Crystal  Space group  System  Method  Result
Y2ScInN4  Cm  -2.25% uniaxial strain along [100], other dimensions held  DFT (LDA)  CBM effective mass 0.36 m_e
RbLiPb2Cl6  P4/mmm  at 3 GPa  RPBE  CBM effective mass 0.29 m_e
SnS2  -  atomically thin sheet, +2% biaxial strain in its plane  TPSS  directionally averaged hole effective mass (harmonic mean) 0.515 m_e; E(ε) − E(0) 7.047 meV per atom; average in-plane stress σ2D (+ tensile, − compressive) 1.587 N/m
MgCdS2  R-3m  -2.4% uniaxial strain along [11-20]  DFT-PBE  cell volume per atom 19 Å3/atom